First-principles data

band alignment in G0W0 (on r²SCAN's bands) gives Pb2CdO2Cl2(0 0 1) surface (C2/m, #12) a G0W0 ionization potential of 6.85 eV and a depth of the G0W0 conduction band minimum below the vacuum level at the most stable surface of 2.98 eV.

band alignment in G0W0 (on r²SCAN's bands) gives GeO(1 0 0) surface (Pnma, #62) a G0W0 ionization potential of 5.85 eV and a depth of the G0W0 conduction band minimum below the vacuum level at the most stable surface of 3.36 eV.

band alignment in G0W0 (on r²SCAN's bands) predicts that PbZrSi2O8(1 0 0) surface (I-4m2, #119) has a G0W0 ionization potential of 9.40 eV and a depth of the G0W0 conduction band minimum below the vacuum level at the most stable surface of 5.86 eV.

band alignment in G0W0 (on r²SCAN's bands) gives MgHgO2(01-12) surface (R-3m, #166) a G0W0 ionization potential of 7.17 eV.

band alignment in G0W0 (on r²SCAN's bands) gives the (010) surface of InSbO4 (P2/c) a G0W0 ionization potential of 8.87 eV and a depth of the G0W0 conduction band minimum below the vacuum level at the most stable surface of 5.42 eV.

band alignment in G0W0 (on r²SCAN's bands) gives the (01-12) surface of MgBe2MoO6 (R-3) a G0W0 ionization potential of 9.00 eV and a depth of the G0W0 conduction band minimum below the vacuum level at the most stable surface of 4.99 eV.

G0W0 from r²SCAN, with the vacuum from r²SCAN predicts that the (100) surface of IrB3S3 (Cmc21) has a G0W0 ionization potential of 6.57 eV and an E_vac − E_CBM (G_0W_0) of 3.24 eV.

band alignment in G0W0 (on r²SCAN's bands) predicts that ZnBe3Te4(11-20) surface (P3m1, #156) has a G0W0 ionization potential of 5.90 eV and a depth of the G0W0 conduction band minimum below the vacuum level at the most stable surface of 2.92 eV.

band alignment in G0W0 (on r²SCAN's bands) predicts that TaON(1 1 0) surface (C2/m, #12) has a G0W0 ionization potential of 7.44 eV and a depth of the G0W0 conduction band minimum below the vacuum level at the most stable surface of 3.95 eV.

band alignment in G0W0 (on r²SCAN's bands) gives CdBeO2(1 0 0) surface (Pna2_1, #33) a G0W0 ionization potential of 7.21 eV and a depth of the G0W0 conduction band minimum below the vacuum level at the most stable surface of 3.83 eV.

band alignment in G0W0 (on r²SCAN's bands) gives the (0001) surface of BaPbTeO6 (P312) a G0W0 ionization potential of 5.94 eV and a depth of the G0W0 conduction band minimum below the vacuum level at the most stable surface of 1.97 eV.

band alignment in G0W0 (on r²SCAN's bands) gives Li2TiTeO6(0 1 0) surface (Pnn2, #34) a G0W0 ionization potential of 9.17 eV and a depth of the G0W0 conduction band minimum below the vacuum level at the most stable surface of 4.31 eV.

band alignment in G0W0 (on r²SCAN's bands) predicts that TlPb2BrCl6(0 0 1) surface (P2_1/m, #11) has a G0W0 ionization potential of 8.98 eV and a depth of the G0W0 conduction band minimum below the vacuum level at the most stable surface of 5.62 eV.

band alignment in G0W0 (on r²SCAN's bands) gives half-Heusler TaIrGe(1 1 0) surface a G0W0 ionization potential of 5.29 eV and a depth of the G0W0 conduction band minimum below the vacuum level at the most stable surface of 3.97 eV.

band alignment in G0W0 (on r²SCAN's bands) predicts that the (100) surface of PbSiO4 (I41/amd) has a G0W0 ionization potential of 9.38 eV and a depth of the G0W0 conduction band minimum below the vacuum level at the most stable surface of 7.11 eV.

band alignment in G0W0 (on r²SCAN's bands) gives Na8HgCd3Br16(0 0 1) surface (Pm, #6) a G0W0 ionization potential of 9.43 eV and a depth of the G0W0 conduction band minimum below the vacuum level at the most stable surface of 5.20 eV.

band alignment in G0W0 (on r²SCAN's bands) gives HfBr2F2(0 0 1) surface (P4/mmm, #123) a G0W0 ionization potential of 9.49 eV and a depth of the G0W0 conduction band minimum below the vacuum level at the most stable surface of 3.68 eV.

band alignment in G0W0 (on r²SCAN's bands) predicts that InGeAsO6(11-20) surface (P312, #149) has a G0W0 ionization potential of 9.98 eV and a depth of the G0W0 conduction band minimum below the vacuum level at the most stable surface of 5.41 eV.

band alignment in G0W0 (on r²SCAN's bands) predicts that the (0001) surface of MgSeO3 (R-3) has a G0W0 ionization potential of 7.43 eV and a depth of the G0W0 conduction band minimum below the vacuum level at the most stable surface of 0.61 eV.

band alignment in G0W0 (on r²SCAN's bands) predicts that YOBr(0 0 1) surface (P4/nmm, #129) has a G0W0 ionization potential of 8.84 eV and a depth of the G0W0 conduction band minimum below the vacuum level at the most stable surface of 2.14 eV.

band alignment in G0W0 (on r²SCAN's bands) predicts that the (110) surface of Li2ZnGeO4 (I-4) has a G0W0 ionization potential of 8.36 eV and a depth of the G0W0 conduction band minimum below the vacuum level at the most stable surface of 2.30 eV.

band alignment in G0W0 (on r²SCAN's bands) predicts that Ag2PdTiO6(0 0 1) surface (C2/m, #12) has a G0W0 ionization potential of 7.40 eV and a depth of the G0W0 conduction band minimum below the vacuum level at the most stable surface of 6.17 eV.

band alignment in G0W0 (on r²SCAN's bands) predicts that YRhTe(1 1 0) surface (F-43m, #216) has a G0W0 ionization potential of 3.81 eV and an E_vac − E_CBM (G_0W_0) of 3.06 eV.

band alignment in G0W0 (on r²SCAN's bands) gives the (010) surface of KBiO2 (C2/c) a G0W0 ionization potential of 4.85 eV and a depth of the G0W0 conduction band minimum below the vacuum level at the most stable surface of 1.62 eV.